Simulation summary

Q: What does M11 give for CuCd2GaS4 (Pmn2_1, no. 31) (on the lattice of CuCd2GaSe4)?
A: The onset of strong absorption (10 per μm) is 6.742 eV, the reflectance at 589 nm is 9.768 %, the refractive index at 589 nm is 1.909, the refractive index at 193 nm is 2.317 and the extinction coefficient at 193 nm is 0.005.

Q: What does GFN1-xTB (tight binding) give for GaAl5P5As (P3m1) (-3.6% biaxial strain in the (0001) plane)?
A: The energy relative to the unstrained cell is 29.10 meV/atom and the mean in-plane stress, positive in tension is -6.342 GPa.

Task: estimate the rVV10 result for ScRhSi (Pnma, no. 62).
Answer: density of states within about 0.4 eV of the Fermi level 0.498 states/eV per atom

Task: estimate the vdW-DF-cx result for SbTiO3 (R3m, no. 160).
Answer: computed band gap 0.00 eV

Q: What does SOGGA give for AuCo2InSn4 (P-3m1, no. 164) (remark: doubtful: it includes the strain energy of another functional's geometry)?
A: The energy of formation is -0.14 eV per atom.

Q: What does r2SCAN give for Co6PtNi (Pmm2, no. 25)?
A: The density of states within about 0.2 eV of the Fermi level is 0.797 states/eV per atom, the spin polarisation near the Fermi level is -63.97 % and the largest spin moment on one atom is 1.913 μB.

Q: What does PBEsol give for In2Ga2AlSb5 (C2, no. 5) (remark: doubtful: it relaxed to a cell whose proportions differ from the given one's by over 8%)?
A: The volume is 31.0 Å³ per atom.

Task: estimate the HSE06 result for ZrTiNi2Si2 (P-4m2, no. 115).
Answer: energy of formation -0.85 eV per atom